Calculated properties

| Compound | Symmetry | Method | Result |
|---|---|---|---|
| Cu2ZnSiS4 | Pmn21 | the study of doping limits (r2SCAN, against HSE06's band edges) | n-type Fermi-level limit below EC 1.50 eV; p-type Fermi level limit above Ev 0.15 eV |
| Nd2MgTiO6 | P21/c | the study of doping limits (r2SCAN, against HSE06's band edges) | n-type Fermi-level limit below EC 0.19 eV; p-type Fermi level limit above Ev 1.69 eV |
| GaGeSe | R-3m | the study of doping limits (r2SCAN+rVV10, against HSE06's band edges) | n-type Fermi-level limit below EC -0.23 eV; p-type Fermi level limit above Ev -0.79 eV |
| AlSb (aluminum antimonide) | F-43m, #216 | the study of doping limits (r2SCAN+rVV10, against HSE06's band edges) | n-type Fermi-level limit below EC 0.00 eV; p-type Fermi level limit above Ev -0.56 eV |
| zirconium tin oxide (ZrSnO4) | Cmmm, #65 | the study of doping limits (r2SCAN, against HSE06's band edges) | n-type Fermi-level limit below EC -0.54 eV; p-type Fermi level limit above Ev 0.88 eV |
| strontium calcium germanide (SrCaGe) | Pnma, #62 | the study of doping limits (r2SCAN, against HSE06's band edges) | n-type Fermi-level limit below EC -0.627 eV; p-type Fermi level limit above Ev -0.44 eV |
| HgCdTeSe | R3m | the study of doping limits (r2SCAN+rVV10, against HSE06's band edges) | n-type Fermi-level limit below EC -0.43 eV; p-type Fermi level limit above Ev -0.45 eV; minimum of the electron and hole doping limits -0.45 eV |
| Sr3SbBO3 | P63/mmc | the study of doping limits (r2SCAN, against HSE06's band edges) | n-type Fermi-level limit below EC 0.18 eV; p-type Fermi level limit above Ev -0.32 eV |
| HgZn2Te2Se | Cmc21, #36 | the study of doping limits (r2SCAN+rVV10, against HSE06's band edges) | n-type Fermi-level limit below EC 0.13 eV; p-type Fermi level limit above Ev -0.41 eV |
| chalcopyrite cadmium germanium phosphide | I-42d, #122 | the study of doping limits (r2SCAN, against HSE06's band edges) | n-type Fermi-level limit below EC 0.013 eV; p-type Fermi level limit above Ev -0.07 eV |
| calcium aluminum antimonide (Ca3AlSb3) | Pnma, #62 | the study of doping limits (r2SCAN+rVV10, against HSE06's band edges) | n-type Fermi-level limit below EC -0.179 eV; p-type Fermi level limit above Ev -0.34 eV |
| Ca2Ga2Se2S3 | P-3m1, #164 | the study of doping limits (r2SCAN+rVV10, against HSE06's band edges) | n-type Fermi-level limit below EC -0.759 eV; p-type Fermi level limit above Ev 0.34 eV |